{"formula": "TiPtSTe3", "sg": "Pm", "xc": "HSE12s", "mean density of states in a window of roughly ±0.2 eV centred on EF [states/eV per atom]": 0.085}
{"formula": "CaBi2S4", "sg": "R-3m, no. 166", "xc": "rev-vdW-DF2", "C13 [GPa]": 20.31, "C33 [GPa]": 40.73, "C44 [GPa]": 22.01, "Poisson's ratio (Voigt–Reuss–Hill average)": 0.234}
{"formula": "KNaZn2P2", "sg": "P4mm, no. 99", "case": "on the lattice of RbNaZn2P2", "xc": "B3PW91", "calculated band gap [eV]": 1.56}
{"formula": "Nb5Mn", "sg": "Cmmm", "xc": "DFT-HSE06", "remark": "without LO-TO splitting", "highest optical phonon frequency at Γ [cm-1]": 270}
{"formula": "beta-ZrMo2O8", "case": "-1.5% uniaxial strain along [001]", "xc": "DFT-r2SCAN", "lowest optical phonon frequency at Γ (imaginary shown as negative) [cm-1]": 67.07, "average high-frequency dielectric constant": 4.572, "long-wavelength refractive index n∞ averaged over polarisation directions": 2.138}
{"formula": "HgCdZn2Te4", "sg": "P-4m2", "xc": "DFT-HSE06", "calculated band gap [eV]": 1.30}
{"formula": "Cs2CaCdBi2", "sg": "P-4m2", "xc": "DFT-PBEsol", "remark": "doubtful: two programs disagree under PBEsol", "Poisson's ratio (Voigt–Reuss–Hill average)": 0.281}
{"formula": "SnCGeSi5", "sg": "Pmm2, no. 25", "case": "+4.5% shear strain between [001] and [010]", "xc": "DFT-r2SCAN", "average nearest-neighbor distance ⟨dNN⟩ [Å]": 2.196, "shortest Ge–neighbor distance in the first coordination shell [Å]": 2.181, "longest center-to-vertex distance in the Ge coordination polyhedron [Å]": 2.401}